Simulation summary

Bi2ZrTi3P2 (P-3m1), ordered P3m1 structure with 4% unlike-atom pairs
functional: PET-OMat-S (machine-learned potential)
remark: doubtful: a label or description may not fit the structure that was computed
total energy with respect to the P3m1 configuration with 27% unlike-atom pairs: 1.808 meV/atom